[PBEsol] Ag₂SbOF₅ (#44): lowest optical phonon frequency at Γ (imaginary shown as negative) = -29.93 cm^-1
[PBEsol] ScZrNi₂ (#225): elastic Debye temperature θD = 343.4 K
[HSE06] Mg₃Hg₂ZnS₆ (#156): calculated band gap = 1.63 eV
[MACE-MPA-0 (machine-learned potential)] BaNa₂Y (#123), on the lattice of BaCa2Y (remark: doubtful: it relaxed to a cell whose proportions differ from the given one's by over 8%): lowest optical phonon frequency at Γ (imaginary shown as negative) = 43.69 cm^-1
[HSE06] CsRhF₆ (#148): volume = 19.3 Å^3/atom
[BLYP] GaAl₂As₃ (#156), on the lattice of InAl2As3 (remark: doubtful: the gap is so narrow that the bands may be crossed or inverted): calculated band gap = 0.12 eV
[r2SCAN+D3(BJ)] C₃IN (#11): E_f = 0.71 eV atom⁻¹
[HSE06] HfVNi₂Ge₄ (#99) (remark: doubtful: the cells may be in different spin or electronic states, so their differences needn't come from the stated change): DOS near EF (about ±0.2 eV) = 0.308 states/eV per atom
[HSE06] KSeO2Cl (P21/m): calculated minimum vertical band gap = 3.233 eV, Voigt–Reuss–Hill shear modulus = 3.35 GPa, Young's modulus E in the Hill approximation = 8.67 GPa, polycrystalline Poisson's ratio ν (Hill average) = 0.294, polycrystalline longitudinal sound velocity = 2.140 km s⁻¹, polycrystalline transverse sound velocity = 1.156 km s⁻¹
[PBEsol] KBaSeI (P4/mmm): elastic stiffness coefficient c33 = 51.94 GPa, elastic stiffness coefficient c44 = 7.27 GPa, polycrystalline Poisson's ratio ν (Hill average) = 0.273, polycrystalline longitudinal sound velocity = 3.245 km s⁻¹, polycrystalline transverse sound velocity = 1.813 km s⁻¹, elastic Debye temperature θD = 178.8 K
[PBEsol] Heusler ScCo₂Sn, +3% biaxial strain in the (001) plane, other dimensions held (remark: without LO-TO splitting): maximum zone-center phonon frequency (no LO-TO splitting) = 253 cm^-1
[v2-sregTM] zinc-blende ZnS (#216): calculated band gap = 2.38 eV; vs measured: band gap = 3.8 eV (cubic, single crystal)
[r2SCAN] Pd5Sn (R32), on the lattice of Au5Sn: DOS near EF (about ±0.2 eV) = 0.731 states/eV per atom
[r2SCAN] Ga₂AlAs₃ (#119), at 0.5 GPa (remark: doubtful: two programs disagree under PBEsol): κph ∥ c at 300 K = 30.49 W/mK
[r2SCAN] TlSbF₆ (#166), +3% shear strain between [1-100] and [11-20] (remark: without LO-TO splitting): maximum zone-center phonon frequency (no LO-TO splitting) = 631 cm^-1
[r2SCAN+D3(BJ)] ordered Sn₀.₅Ge₀.₂₅Si₀.₂₅ (#42): DOS near EF (about ±0.2 eV) = 0.069 states/eV per atom
[PBEsol] In3Ga5As8 (P3m1) (remark: without LO-TO splitting): maximum zone-center phonon frequency (no LO-TO splitting) = 260 cm^-1
[WC] ZrRuNiMg (#216): calculated band gap = 0.00 eV
[LDA] SrCa₂Zn (#123): lowest optical phonon frequency at Γ (imaginary shown as negative) = 66.09 cm^-1
[HISS] Zr₂Al (#140): DOS near EF (about ±0.2 eV) = 0.757 states/eV per atom
[r2SCAN] TiSiC₂ (#115), at 15 GPa: lowest optical phonon frequency at Γ (imaginary shown as negative) = 269.0 cm^-1, κl,avg (300 K) = 96.43 W/mK, κL perpendicular to c at 300 K = 119.1 W/mK, κph ∥ c at 300 K = 51.09 W/mK, isotropic average of the lattice thermal conductivity tensor at 300 K in the absence of isotopic disorder = 105.3 W/mK
[HSE06] Li2HfO3 (Cmmm) (remark: doubtful: two programs disagree under PBEsol): E_f = -2.88 eV atom⁻¹; vs measured: Li2HfO3 (monoclinic, C2/c): formation enthalpy = -1774 kJ/mol (298 K)
[LDA] GeSi₂ (#141), -2% uniaxial strain along [100]: calculated band gap = 0.26 eV
[PBEsol] In₂GaBi₃ (#8): volumetric mass density = 9.198 g cm⁻³, nearest-neighbor distance averaged over all atoms = 2.991 angstrom, lattice constant a = 6.490 angstrom, b lattice parameter = 6.009 angstrom, c-axis length = 8.769 angstrom, lattice angle β of the conventional cell = 102.0 deg